Q: What does r²SCAN with spin–orbit coupling give for tetragonal La<sub>5</sub>GaSe<sub>8</sub> in I-4?
A: The valence spin splitting is 0.00 meV, the valence spin splitting coefficient α is 0.08 eV Å and the conduction spin splitting is 0.00 meV.

Task: estimate the r²SCAN with spin–orbit coupling result for GaPaSnO6 in P-31c.
Answer: valence spin splitting 0.00 meV, valence spin splitting coefficient α 0.00 eV Å, conduction spin splitting 0.00 meV and conduction spin splitting coefficient α 0.00 eV Å

Task: estimate the r²SCAN with spin–orbit coupling result for hexagonal Sb<sub>5</sub>O<sub>7</sub>I in P-62c.
Answer: valence spin splitting 0.00 meV, conduction spin splitting 0.00 meV and conduction spin splitting coefficient α 0.11 eV Å

Task: estimate the r²SCAN with spin–orbit coupling result for rhombohedral Cs<sub>4</sub>SrMg<sub>3</sub>F<sub>12</sub> in R-3m.
Answer: valence spin splitting 0.00 meV, valence spin splitting coefficient α 0.00 eV Å, conduction spin splitting 0.00 meV and conduction spin splitting coefficient α 0.00 eV Å